Formula & Space group & Case & Theory & Remark & Heat of solution without zero-point correction [eV] \\
\hline
Ni$_{3}$Si & No. 221 & B bound to the Si vacancy, B–Ni coordination number 12, E$_{f}$(V_Si) included, reference states: rhombohedral α-B and elemental Si & r2SCAN+rVV10 on rescaled r2SCAN geometries & not checked against measurements & 2.48 \\